r²SCAN run on non-crystalline Ga-Zn oxide of metal composition Ga:Zn = 1:5, Zn atom (bonded to 4 O; 2.99 Å from the defect) at an O vacancy holding one H (charge +1; as H on metal; the missing O was bonded to 2 Ga and 1 Zn; nearest metals Ga at 1.7 Å, Zn at 2.0 Å, Ga at 2.9 Å, Zn at 3.1 Å and Ga at 3.4 Å) (remark: not checked against measurements; a learned potential made the glass; without the cell's charged background, about 0.2 eV higher per unit of positive charge; with the core hole its sign may differ) finished: initial-state Zn 1s binding-energy shift (relative to its element's mean in the defect-free film) = 0.56 eV, initial-state Zn 1s binding-energy shift (relative to the same atom without the defect) = 0.13 eV
r²SCAN run on non-crystalline Ga-Zn oxide of metal composition Ga:Zn = 1:2, Zn atom (bonded to 4 O; 3.97 Å from the defect) at interstitial H (charge -1; as H on metal; nearest metals Ga at 1.5 Å, Ga at 2.6 Å, Zn at 2.9 Å, Zn at 3.0 Å and Ga at 3.1 Å) (remark: not checked against measurements; a learned potential made the glass; usually not the lowest form at this charge; includes a lasting rearrangement of the glass; without the cell's charged background, about 0.2 eV higher per unit of positive charge; with the core hole its sign may differ) finished: initial-state Zn 1s binding-energy shift (relative to its element's mean in the defect-free film) = -0.15 eV, initial-state Zn 1s binding-energy shift (relative to the same atom without the defect) = 0.01 eV
r²SCAN run on non-crystalline In-Zn oxide of metal composition In:Zn = 1:2, Zn atom (bonded to 4 O; 3.60 Å from the defect) at an O vacancy (charge +2; the missing O was bonded to 2 In and 2 Zn; nearest metals Zn at 2.2 Å, In at 2.5 Å, Zn at 2.6 Å, In at 2.6 Å and Zn at 3.3 Å) (remark: not checked against measurements; a learned potential made the glass; without the cell's charged background, about 0.2 eV higher per unit of positive charge; with the core hole its sign may differ) finished: initial-state Zn 1s binding-energy shift (relative to its element's mean in the defect-free film) = 0.24 eV, initial-state Zn 1s binding-energy shift (relative to the same atom without the defect) = 0.08 eV
r²SCAN run on non-crystalline In-Zn oxide of metal composition In:Zn = 1:5, Zn atom (bonded to 4 O; 3.44 Å from the defect) at an O vacancy holding one H (charge +1; as H on metal; the missing O was bonded to 1 In and 3 Zn; nearest metals Zn at 2.1 Å, Zn at 2.2 Å, Zn at 2.4 Å, In at 2.4 Å and Zn at 3.1 Å) (remark: not checked against measurements; a learned potential made the glass; without the cell's charged background, about 0.2 eV higher per unit of positive charge; with the core hole its sign may differ) finished: initial-state Zn 1s binding-energy shift (relative to its element's mean in the defect-free film) = 0.13 eV, initial-state Zn 1s binding-energy shift (relative to the same atom without the defect) = 0.41 eV